{"compound": "(10-10)-oriented AuYO2 surface", "space_group": "P6_3/mmc", "system": "12.2 Å thick layer", "method": "HSE06@PBE", "calculated band gap [eV]": 3.42}
{"compound": "(100)-oriented Ag2Au3Pt2 surface", "space_group": "C2/m", "system": "9.5 Å thick layer", "method": "HSE06", "calculated band gap [eV]": 0.00}